When a suspended 1.01 nm diameter [100]-oriented nanowire of Pt (platinum) [Fm-3m] (21 atoms/cell, 300 K, I ∥ wire axis) is calculated with r2SCAN on rescaled PBEsol geometries (remark: not checked against measurements), the ballistic conductance is 11.9 G₀, the ballistic Landauer conductance per cross-sectional area G/A is 1.13 ×10¹⁵ S/m², the (G<sub>bal</sub>/A)/(G<sub>bal</sub>/A)_bulk is 0.548 and the σ/σ<sub>bulk</sub> (same constant τ) is 0.323.
We ran LAK on r2SCAN geometries on a Zn atom (bonded to 5 O; 2.54 Å from the defect) at interstitial H (charge +1; as a hydroxyl; nearest metals Ga at 2.5 Å, Zn at 2.5 Å, Zn at 2.7 Å, Ga at 2.7 Å and Ga at 2.8 Å) in InGaZnO<sub>4</sub> (amorphous) (remark: such values missed their lab check; a learned potential made the glass; includes a lasting rearrangement of the glass) and found that its ⁶⁷Zn quadrupole coupling constant (C_Q) is -12.0 MHz.
We ran r2SCAN+rVV10 on the band of the antisymmetric Si-Cl stretch of Cl bonded to Si (2 modes per cell) at the reacting site after the step SiCl2(g) + Cl* → SiCl3* (at a surface Si atom) on Cl-covered Si(110) surface (1.3 nm² surface cell) (remark: not checked against measurements; this method's intensities are noisy on Si and Ge, and weak ones by twofold or more; the product may have lower forms) and found that its out-of-plane IR intensity per cell is 0.0 km/mol.
We ran r2SCAN meta-GGA on Zr<sub>Sc</sub> in cubic scandium sesquioxide (8a site, CN = 6 (O), d<sub>avg</sub> = 2.12 Å) and found that its zirconium Bader net charge at a total defect charge of +1 is 2.66 e and its zirconium Bader net charge at a total defect charge of -1 is 1.99 e.
We ran r2SCAN + spin-orbit coupling + Boltzmann transport on L12 TiRh<sub>3</sub> (remark: the same calculation in r2SCAN missed its lab check) and found that its phonon-limited electron mean free path at 295 K, calculated as ρλ divided by the phonon-limited resistivity is 5.82 nm and its current-weighted mean electron scattering length λ<sub>mfp</sub> at 295 K is 7.05 nm.
We ran PBEsol (partly with r2SCAN force constants) + T-matrix and Boltzmann transport on Pt on Al's site in wurtzite AlN [P63mc] (charge -3, Pt relaxed off the site, no free-carrier scattering, averaged over directions) (remark: the same calculation in r2SCAN missed its lab check on dopants that give free carriers; the defect's scattering is probably a little low) and found that its concentration of defects at which the phonon thermal conductivity at 300 K falls by 10% is 1e+18 per cm³ and its concentration of defects at which the phonon thermal conductivity at 300 K falls by 50% is 2e+19 per cm³.
We ran transition-state theory on r2SCAN+rVV10 on the reaction O-[C3H7Cl2Si]* + MoO2Cl2 → O-MoOCl2(O[C3H7Cl2Si])* at a full inhibitor layer of trichloro(propyl)silane (bound by Si(nPr)Cl3 + H* → SiC3H7Cl2* + HCl; 2.7 per nm²), less one molecule per cell, on amorphous Al<sub>2</sub>O<sub>3</sub> film surface with an areal OH density of 7.2/nm² (lateral cell area 1.11 nm², under 10 Pa of gas) (remark: not checked against measurements; from a constrained structure, not a true saddle; one patch of a glass that a learned potential made; the product can fall back, so it assumes a further step that takes 1 s; the slab has a lower form; with estimated vibrations) and found that its common logarithm of the net per-site reaction rate in s⁻¹ at 250 °C, competition from other reactions ignored is -5.6, its common logarithm of the net per-site reaction rate in s⁻¹ at 400 °C, competition from other reactions ignored is -7.5 and its common logarithm of the net per-site reaction rate in s⁻¹ at 550 °C, competition from other reactions ignored is -8.8.
When the reaction [CH3O3S]* + HfCp(NMe2)3 → NMe2* + [CH3O3S]Hf(C5H5)(NMe2)2* (HfCp(NMe2)3 = (cyclopentadienyl)tris(dimethylamido)hafnium) at a full inhibitor layer of methanesulfonic acid (bound by MeSO3H + OH* → CH3SO3* + H2O; 4.2 per nm²) on amorphous HfO<sub>2</sub> film surface with an areal OH density of 6.7/nm² (surface cell area 1.19 nm²) is calculated with optB88-vdW//r2SCAN+rVV10 (remark: not checked against measurements; from a constrained structure, not a true saddle; one patch of a glass that a learned potential made), the E<sub>TS</sub> − E(separated reactants) is 0.91 eV and the activation barrier from the adsorbed state is 1.90 eV.
We ran r2SCAN+rVV10 on Ce-substituted ZrO<sub>2</sub> with the tetragonal P42/nmc structure and an Ce cation fraction of 12.5% (in-plane cell vectors of the polar phase's (001) plane scaled by +2% biaxial strain, own orientation of lowest energy, one special quasi-random Zr<sub>28</sub>Ce<sub>4</sub>O<sub>64</sub> cell) (remark: the tetragonal cell is distorted, and is tetragonal only on average) and found that its mean Ce charge state from Bader partitioning, positive for electron loss is 2.41 e, its mean Zr charge state from Bader partitioning, positive for electron loss is 2.68 e and its mean O charge state from Bader partitioning, positive for electron loss is -1.32 e.
We ran a collision-limit estimate on PBE0-D3(BJ) on the gas-phase reaction LuBr3 → LuBr2 + Br (remark: not checked against measurements) and found that its upper limit of log10 k∞ (k∞ in s⁻¹) at 200 °C is -31.0, its upper limit of log10 k∞ (k∞ in s⁻¹) at 300 °C is -22.6 and its upper limit of log10 k∞ (k∞ in s⁻¹) at 400 °C is -16.7.
We ran PBE0-D3(BJ)/SMD//B3LYP-D4 on breaking of the Si–O bond in the SiO<sub>2</sub> model compound Si(OH)<sub>2</sub>F-OSiH<sub>3</sub> by HF combined with H<sub>3</sub>PO<sub>4</sub> under aqueous conditions (extra explicit H2O: 3, etchant: 1 mol/L, preassociated, mechanism: associative) (remark: this method missed its lab check) and found that its ΔG‡(25 °C, largest rise from reactants or any earlier minimum) is 45.4 kJ mol⁻¹ and its log10(k<sub>Eyring</sub>/s⁻¹) per bond at 25 °C with 1 mol/L pre-associated etchant is 4.8.
When the dissociative attachment process e + CF<sub>2</sub>ClCF<sub>2</sub>Cl → Cl⁻ + CF<sub>2</sub>ClCF<sub>2</sub> in the gas phase (parent molecule: 1,2-dichlorotetrafluoroethane) is calculated with ωB97M-V//ωB97X-D3(BJ) (remark: not checked against measurements), the thermochemical threshold at 0 K is 0.03 eV.
When solid Ir(C16H27)(C2H4)2 (C16H27 has SMILES Cc1c(C(C)C)c(C(C)C)[c-](C)c1C(C)C) (molecular crystal, space group P21/c, 4 formula units per primitive cell, hypothetical packing copied from the Rh analogue) is calculated with rev-vdW-DF2, the average Ir–C bond length is 2.196 angstrom, the shortest nonbonded H...H distance between molecules is 2.19 angstrom, the smallest intermolecular C–H separation is 2.90 angstrom and the shortest nonbonded C...C distance between molecules is 3.66 angstrom.
We ran rev-vdW-DF2 on the reaction Mo(N(CH3)2)4* → Mo(N(CH3)2)3* + N(CH3)2* on Mo(110) (remark: this method missed its lab check) and found that its activation energy from the adsorbed reactant is 0.05 eV and its transition-state energy relative to the gas-phase reactant is -3.96 eV.
We ran ωB97M-V//PBE0-D3(BJ) on the gas-phase reaction ZnMe(CH2SiMe3) → ZnMe + CH2SiMe3 (remark: this method missed its lab check) and found that its DH_298 (bond dissociation enthalpy) is 312.5 kJ mol⁻¹, its free energy change ΔG for the reaction at 298 K, 1 bar is 262 kJ mol⁻¹, its free energy change ΔG for the reaction at 500 K, 1 bar is 225 kJ mol⁻¹ and its free energy change ΔG for the reaction at 700 K, 1 bar is 188 kJ mol⁻¹.
We ran scalar-relativistic ωB97M-V on an isolated system of one neutral chromium atom and one neutral tellurium atom (lowest electronic state found, head-on collision, vs. center-of-mass energy) (remark: not checked against measurements) and found that its internuclear separation at closest approach for E = 1000 eV is 0.615 angstrom and its internuclear separation at closest approach for E = 3000 eV is 0.4356 angstrom.